We ran r2SCAN on In3Ga3PSb5 (Pm) (+0.8% uniaxial strain along [001]) and found that its volume is 30 A^3/atom.